At the HSE06-D3(BJ) on r2SCAN+rVV10 geometries level, one H2O molecule on free-standing graphene with a divacancy whose 4 rim atoms are replaced by N (remark: r2SCAN+rVV10 missed its lab check on the few such cases measured; the molecule can also react with the sheet) shows an energy of the physisorbed state relative to the separated adsorbate and surface of -0.440 eV.